{"compound": "orthorhombic Fe9PtSn2", "space_group": "#65", "system": "+3.6% uniaxial strain parallel to [100]", "method": "PBE", "net spin moment [μB per atom]": 1.78}
{"compound": "CrNbS4", "system": "sheet", "method": "HSE03", "remark": "not the ground state", "max. atomic spin moment ms [Bohr magnetons]": 2.976}
{"compound": "hexagonal Mn2SbCl", "space_group": "#187", "method": "LDA", "net spin moment [μB per atom]": 0.00}
{"compound": "trigonal GaBN2", "space_group": "#156", "method": "PBEsol", "calculated bandgap [eV]": 3.32}
{"compound": "trigonal CrTiNbN3", "space_group": "#156", "system": "biaxial ε∥ = -2%, (0001) plane", "method": "optB88-vdW", "calculated bandgap [eV]": 0.00}
{"compound": "wurtzite AlN", "space_group": "P63mc", "system": "+1.2% shear strain between [0001] and [1-100]", "method": "MEAM (force field)", "strain energy Es [meV/atom]": 0.324, "σ_shear [GPa]": 0.831}
{"compound": "rhombohedral AlBAs2", "space_group": "#160", "method": "GW (G0W0 from PBE)", "calculated smallest valence-to-conduction band gap at the same k-point [eV]": 1.312}
{"compound": "hexagonal ZrRuC", "space_group": "#189", "method": "r²SCAN+rVV10", "near-Fermi-level density of states (DOS, window half-width ≈ 0.2 eV) [states/eV per atom]": 0.468}
{"compound": "orthorhombic Ta2O5", "space_group": "#25", "system": "+3% strain along the [010] axis, no transverse cell relaxation", "method": "PBEsol", "directionally averaged hole effective mass (harmonic mean) [m_e]": 1.867, "strain energy Es [meV/atom]": 9.420, "uniaxial stress (+ tensile, − compressive) [GPa]": 8.057}
{"compound": "α-Sn2P2O7", "system": "+3% equibiaxial strain in (001), other strain components zero", "method": "PBE0@PBE", "calculated smallest valence-to-conduction band gap at the same k-point [eV]": 5.318}
{"compound": "4H-SrMnO3", "space_group": "P63/mmc", "method": "PBEsol", "remark": "not the ground state", "formation energy [eV per atom]": -2.39}
{"compound": "TiWRu2", "space_group": "P4/mmm", "method": "WC", "mean atomic volume [Å³/atom]": 14.4}
{"compound": "double perovskite Sr2ZnWO6", "space_group": "#14", "system": "biaxial ε∥ = +1.5%, (001) plane", "method": "PBE", "strain energy Es [meV/atom]": 2.727, "average in-plane stress (tensile positive) [GPa]": 2.311}
{"compound": "CaF2-type CoSi2", "method": "PBEsol", "remark": "without LO-TO splitting", "highest-frequency Γ mode without LO–TO splitting [1/cm]": 344}
{"compound": "orthorhombic NbZr3O8", "space_group": "#47", "method": "MACE-MPA-0 (machine-learned potential)", "mean atomic volume [Å³/atom]": 11.2}
{"compound": "monoclinic Y2ScGaAlN5", "space_group": "#8", "system": "-0.75% uniaxial strain parallel to [100]", "method": "PET-OMAD-S (machine-learned potential)", "mean atomic volume [Å³/atom]": 11.6}